At the r²SCAN level, SrPaNbO6 (space group P-31c) shows a calculated minimum direct energy gap of 3.87 eV and a calculated band-gap energy (incl. SOC) of 3.50 eV.
According to r²SCAN, RhZn$_{8}$ (space group I4/mmm) has an incompressibility of 116 GPa.
According to r²SCAN, Ba$_{2}$PdAg$_{2}$ (space group C2/m) has a real permittivity ε′ at 633 nm of -1.4 and an ε$_{2}$ at 633 nm of 11.
At the r²SCAN+rVV10 level, NH$_{4}$HCO$_{3}$ (space group Pccn) shows a m$_{e}$*[001] of 0.58 m_0, a m$_{e}$* along b of 0.60 m_0 and an electron mass parallel to the a-axis of 0.86 m_0.
At the r²SCAN level, Ba$_{2}$ScCmO$_{6}$ (space group Fm$\bar{3}$m) shows a Cm 5f orbital occupancy per atom of 6.8, an occupied Cm 5f band center relative to the Fermi level of -2.47 eV, an O 2p orbital occupancy per atom of 4.9 and a mean energy of the filled oxygen 2p states measured from the Fermi level of -2.60 eV.
At the r²SCAN level, thorium selenite (space group P2$_{1}$/c) shows a m$_{e}$* (DOS) of 6.9 m_0, a conduction band effective density of states N$_{c}$ at 300 K of 4.6e+20 cm⁻³, an energy offset of the second conduction band from the first of 0.00 eV, a m$_{h}$ of 3.5 m_0, a hole density-of-states effective mass of 4.0 m_0 and a N$_{v}$ at 300 K of 2e+20 cm⁻³.
According to r²SCAN, La$_{3}$RhSn (space group Amm2) has a resistivity–mean free path product along the worst axis of 70.6 ×10⁻¹⁶ Ω m² and a spin polarisation of the current of 4 %.
At the r²SCAN level, Sr5Ti2N6 (space group P-1) shows a Pugh's ratio B/G of 1.91, a longitudinal sound velocity of 5.48 km/s, a transverse speed of sound of 3.04 km/s, a mean sound velocity v$_{m}$ of 3.39 km/s, a Θ$_{D}$ of 388 K and a κ$_{ph}$,min of 0.95 W/mK.
At the r²SCAN+U+rVV10 level, MgNiCo$_{5}$O$_{12}$ (space group P1) shows an electron effective mass of 20.00 m_0.
At the r²SCAN level, Ni2B (space group Fm-3m) shows an intraband plasma frequency of 6.27 eV, a √⟨v_F²⟩ of 5.70 ×10⁵ m/s and a ρ$_{0}$ × λ of 8.49 ×10⁻¹⁶ Ω m².
According to r²SCAN, CoZr$_{6}$Cl$_{15}$ (space group Im$\bar{3}$m) has an electron effective mass of 1.60 m_0.
According to r²SCAN+U shifted to the HSE06 gap, LiVO(CO$_{3}$) (space group P2$_{1}$/c) has a long-wavelength refractive index of 1.86, a clamped-ion dielectric permittivity ε(∞) of 3.45, a 589 nm refractive index of 1.92, a long-wavelength Δn of 0.107, a Δn(589 nm) of 0.103 and a ν$_{d}$ of 14.